Simulation summary

Formula, Symmetry, Case, Method, Remark, Result
Fe₄SnC₂Se, No. 187, -, GGA-PBEsol, -, mean density of states in a window of roughly ±0.2 eV centred on E_F 0.778 states/eV per atom; spin polarization P close to the Fermi level -24.99 %; maximum local spin moment 1.170 Bohr magnetons
CdPb3SSe3, Immm, Imm2 order with 42% unlike pairs, M06, -, calculated E_g 1.1 eV
PbSrAsSbO₆, No. 216, -, GGA-PBEsol, -, V/N 13 A^3/atom
NiAu5In2, Pmm2, -, PBEsol+DMFT, -, largest lasting magnetic moment of any d shell in the paramagnetic regime 0.220 Bohr magnetons; maximum instantaneous local moment of a d shell 0.990 Bohr magnetons; quasiparticle mass renormalization 1.410
NpCuTe₂, No. 14, -, HSE, -, maximum local spin moment 3.793 Bohr magnetons
Pd₅PbP, No. 123, -, MS2, -, mean density of states in a window of roughly ±0.2 eV centred on E_F 0.391 states/eV per atom
Zr2Nb2CN, P3m1, -, RPA@r2SCAN, -, heat of formation -0.8 eV per atom
CsLiTeSe, No. 156, -, GGA-PBEsol, -, calculated E_g 0.0 eV
Mg5Zr3, I4/mmm, "-4.5% biaxial strain in the (001) plane, other dimensions held", HSE, -, calculated E_g 0.0 eV
ZrNbGaC, No. 164, "P3m1 site ordering, fraction of unlike pairs = 0%", r²SCAN, -, mean density of states in a window of roughly ±0.4 eV centred on E_F 0.351 states/eV per atom; energy relative to the P-6m2 ordering with 33% unlike pairs 17.10 meV atom⁻¹
ThCu2Sb2, P-3m1, -, TM, -, mean density of states in a window of roughly ±0.2 eV centred on E_F 0.184 states/eV per atom
GdCoPbSi₂, No. 5, -, HSE, doubtful: it includes the strain energy of another functional's geometry, configurational energy (I4mm ordering taken as zero) -5.528 meV atom⁻¹
trigonal barium disilicide, -, "uniaxial strain ∥ [11-20]: +1.6%, transverse dimensions constant", SevenNet-l3i5 (machine-learned potential), -, "ΔE vs. the undeformed cell 1.524 meV atom⁻¹; σ (uniaxial, tension positive) 1.148 GPa"
C₆H₄F₄Br₂As₂, No. 2, -, RS-DDH, -, calculated minimum direct energy gap 4.337 eV
N (nitrogen), No. 2, uniaxial [010] strain of +1.5%, rev-vdW-DF2, -, V/N 20 A^3/atom
Mn₂CrTe₆, No. 12, -, MACE-MPA-0 (machine-learned potential), doubtful: it includes the strain energy of another functional's geometry, heat of formation -0.2 eV per atom
Hf2Al, Cmcm, -, r²SCAN, -, heat of formation -0.3 eV per atom
Ga₆P₂AsSb₃, No. 156, -, SevenNet-0 (machine-learned potential), -, V/N 26 A^3/atom
Sc₆Se₅, No. 12, -, GAM, -, heat of formation -0.9 eV per atom
Hf3TiS4Se4, P-3m1, +1.5% biaxial strain in the (0001) plane, r2SCAN+D3(BJ), -, V/N 23 A^3/atom
Zr₂V₃Cr, No. 166, -, PET-OMat-S (machine-learned potential), -, heat of formation 0.0 eV per atom
PtNi₂, No. 164, -, GGA-PBEsol, -, mean density of states in a window of roughly ±0.2 eV centred on E_F 1.577 states/eV per atom; mean carrier speed at the Fermi energy 2.855 10⁵ m/s; spin polarization P close to the Fermi level -74.93 %; maximum local spin moment 0.712 Bohr magnetons; orbital moment of the most magnetic element 0.059 Bohr magnetons
In₄P₂BiSb, No. 6, "Pm site ordering, fraction of unlike pairs = 83%", r²SCAN, -, V/N 31 A^3/atom
Sc₂ZrPd, No. 123, -, RPA@r2SCAN, -, heat of formation -0.4 eV per atom